Computed values

compound & system & functional & remark & result \\
\hline
amorphous InGaZnO₄ & Ga atom (bonded to 4 O; 3.63 Å from the defect) at interstitial H (charge +1; as a hydroxyl; nearest metals Ga at 2.6 Å, In at 2.6 Å, Zn at 2.6 Å, Zn at 2.9 Å and Ga at 3.2 Å) & LAK on r2SCAN geometries & such values missed their lab check; a learned potential made the glass; includes a lasting rearrangement of the glass & quadrupole coupling C_Q of ⁷¹Ga -11.7 MHz \\
hydroxylated m-HfO₂(-111) surface (OH coverage: 2.3 nm⁻² terminal, 2.3 nm⁻² bridging) & band of the symmetric Hf-O stretch of OH bonded to two Hf (mixed with the symmetric Hf-O stretch of O bonded to two Hf; skeletal bend at Hf bonded to two Cl and three O; one mode per cell) at the reacting site before the step (O)2HfCl2* + H2O → (O)2HfCl(OH)* + HCl (earlier: HfCl4 binds at O-H and loses Cl as HCl, then the grafted group loses Cl as HCl to another O-H), lateral cell size 1.3 nm² & r2SCAN+rVV10 & less sure, as it couples to atoms that were held & share of the named motion in the band 21 % \\
AlCl₃/a-SiO₂ with 4.1 surface Si-CH₃ groups per nm² & molecular adsorption, coverage 0.69 nm⁻² & ωB97M-V//r2SCAN+rVV10 & not checked against measurements; one small patch, and a learned potential made the glass; counts from the monomer, though the vapour can be largely dimers & adsorption energy (negative if bound) -1.38 eV \\
reaction Ru(dmbd)(CO)2* → Ru(CO)2* + dmbd* on Ru(10-11) & dmbd: 2,3-dimethylbutadiene & harmonic transition-state theory on r2SCAN+rVV10//rev-vdW-DF2 & the same calculation in rev-vdW-DF2 missed its lab check on barriers; DFT didn't follow the whole path & log10 of the forward rate constant in s⁻¹ (200 °C) 7.2; log10 of the forward rate constant in s⁻¹ (300 °C) 8.1; log10 of the forward rate constant in s⁻¹ (400 °C) 8.7; log10 of the backward rate constant in s⁻¹ (300 °C, per site at unit coverages) 2.6 \\